We ran PET-MAD-S 1.6 (machine-learned potential) on MoWO₅ (molybdenum tungsten oxide) [Amm2] and found that its atomic volume is 13.2 Å^3/atom. When HfNb₂WO₁₀ (hafnium niobium tungsten oxide) [P4mm] is calculated with PBEsol+U, the electron effective mass is 0.84 m0.